DFT results

[DFT (r2SCAN)] La₂PtGa [P2₁/m], neutral V_Ga, 32 atoms per supercell: average displacement of first-nearest-neighbor atoms away from the defect site = 0.103 Å, largest displacement of a host atom = 0.105 Å
[DFT (r2SCAN)] BaCa₂MgSi₂O₈ [P3̄], Ag_Ca, substitution level 1/6: total spin magnetic moment of the cell = 1 μ_B, maximum local spin moment = 0.410 μ_B
[DFT (r2SCAN)] (010)-oriented TlHgCl₃ surface [Pnma], 4.3 Å slab: electron affinity (EA) = 3.78 eV
[DFT (PBEsol)] beta-Si₃N₄: calculated maximum gap around the Fermi energy = 4.187 eV, calculated gap between the highest occupied and lowest unoccupied levels = 4.187 eV; vs measured: Si3N4 (amorphous): band gap = 5.0 eV (298 K)
[DFT (PBEsol)] CrPdP, (10-10) film, about 11 Å thick, with Mo for the outermost Cr: work function Φ = 4.45 eV
[DFT (PBEsol)] Rb₂HfCl₆, (101̄1)-oriented slab, slab thickness ca. 12 Å, Miller indices {111} referred to the underlying cubic lattice: lattice parameter along the a axis = 7.140 Å, b-axis length = 7.140 Å, average nearest-neighbor distance = 2.660 Å, thickness excluding van der Waals radii = 8.632 Å
[DFT (r2SCAN)] InAl₅P₆ [C222], neutral Cuᵢ, 24 atoms per supercell: largest displacement of a host atom = 0.065 Å
[RPA@r2SCAN] C15 NbCr₂ [Fd3̄m]: enthalpy of formation = -0.06 eV per atom; vs measured: formation enthalpy = -5 kcal/mol (298 K)
[DFT (r2SCAN)] Sr2LaAg6 [P6/mmm], (10-10) surface, 21.3 Å film: surface energy σ = 0.78 J/m²
[BEEF-vdW] SrAu₂P [I4̄m2]: atomic volume = 24.2 Å3/atom
[MACE-MPA-0 (machine-learned potential)] Cs3K2RbS6 [Imm2] (remark: doubtful: it relaxed to a cell whose proportions differ from the given one's by over 8%): G_Hill = 5.31 GPa, Young's modulus (Voigt–Reuss–Hill average) = 14.20 GPa, highest Gamma-point phonon wavenumber of the calculated cell = 486.5 cm⁻¹, ΔH_mix relative to CsRbS₂ (Imm2) and CsKS₂ (Imm2) = -0.162 meV/atom, ν (Hill average) = 0.339, aggregate compressional wave velocity V_P = 2.884 km s⁻¹
[r2SCAN+D3(BJ)] NbSe₂IBr [P1̄], free-standing 2D crystal, layer count 1: electron affinity (EA) = 4.09 eV
[DFT (PBEsol)] (112̄0)-oriented LaNi₂In surface [R3̄m], 6.6 Å slab: work function Φ = 3.65 eV
[DFT (PBEsol)] Ti₂CoIn [P1̄]: atomic volume = 16.3 Å3/atom
[DFT (r2SCAN)] Cu₃BiSe₄ [I4̄2m], Sn_Bi, substitution level 1/4: energy of substitution = -0.89 eV
[hybrid DFT (HSE06)] Mg₂PdAu₆ [C2/m]: calculated energy band gap = 0.00 eV
[hybrid DFT (HSE06)] BaAlSiF [P4/nmm], (100) surface, 8.4 Å film: ionization energy = 3.58 eV
[hybrid DFT (HSE06)] YTaN₂ [Pnma], La_Y, substitution level 1/8: DOS within ~0.4 eV of E_F = 0.121 states/eV per atom
[DFT (PBEsol)] (112̄0)-oriented Pt₂NiCu₅ surface [R3m], 3.9 Å slab: magnetic moment = 0.17 μB per atom
[DFT (LDA)] Mg3ZnSn2O8 [Imm2], neutral Mg vacancy (6-fold site), 28-atom cell: total spin magnetic moment of the cell = 2 μ_B, maximum local spin moment = 0.380 μ_B
[HISS] CuAl2-type AgIn₂, Ru_In, dopant: Ru, 6.25%: DOS within ~0.4 eV of E_F = 0.338 states/eV per atom
[DFT (PBEsol)] ordered Hg₀.₅Zn₀.₅Se [I4̄2d]: second-order elastic constant C44 = 28.88 GPa, ν (Hill average) = 0.341, aggregate compressional wave velocity V_P = 3.501 km s⁻¹, transverse sound velocity v_t of the polycrystalline aggregate = 1.718 km s⁻¹, Debye temperature derived from elastic moduli = 195.6 K
[DFT (PBEsol)] Sc₄TiSb₅, (001)-oriented slab, film thickness ~14 Å, {100}-oriented with respect to the parent cubic axes, Zr in place of the outermost Sc: average nearest-neighbor distance = 2.811 Å, thickness excluding van der Waals radii = 11.97 Å, minimum distance d_min from a substitution site to any atom in the rest of the slab = 2.763 Å
[PBEsol+DMFT] (0001)-oriented PdNi₂Sn₄ surface [R3̄m], 8.9 Å slab: maximum PM-phase persistent d-shell moment = 0.049 μ_B, largest instantaneous d-electron local moment = 0.977 μ_B, quasiparticle mass enhancement = 1.111
[vdW-DF3-opt1] Nb₂Te [P4/nmm]: calculated energy band gap = 0.00 eV
[PET-OMat-S (machine-learned potential)] FeNi₂ [I4/mmm]: G_Hill = 83.44 GPa, Young's modulus (Voigt–Reuss–Hill average) = 214.0 GPa, second-order elastic constant C11 = 315.9 GPa, second-order elastic constant C12 = 39.76 GPa, second-order elastic constant C13 = 130.3 GPa, second-order elastic constant C33 = 245.3 GPa
[hybrid DFT (HSE06)] Fe₃Pd₄Ni [C2/m] (remark: doubtful: it relaxed to a cell whose proportions differ from the given one's by over 8%): DOS within ~0.4 eV of E_F = 0.289 states/eV per atom, spin polarization around the Fermi energy = -36.42 %, maximum local spin moment = 3.642 μ_B
[DFT (r2SCAN)] (112̄0)-oriented PtB surface [P3̄m1], 6.1 Å slab: DOS within ~0.2 eV of E_F = 0.250 states/eV per atom
[DFT (PBEsol)] Y₃Cu₄Si₄ [C2/m], Zn_Cu, substitution level 1/12: lattice parameter along the a axis = 7.665 Å, b-axis length = 13.56 Å, length of lattice vector c = 4.108 Å, mean distance between the dopant and its 5 nearest neighbours = 2.515 Å, change in cell volume per atom = 0.545 %
[mBEEF] Y₄In₅Se₃ [C2/m]: DOS within ~0.4 eV of E_F = 0.384 states/eV per atom
[TASK] MgHg₂Te₃ [Imm2]: calculated lowest direct bandgap = 1.024 eV
[PET-OMAD-S (machine-learned potential)] MgHf2Pd9 [P4/mmm], neutral Pd vacancy (site 2 of 4), 24-atom cell, from the pure elements: E_f = 2.12 eV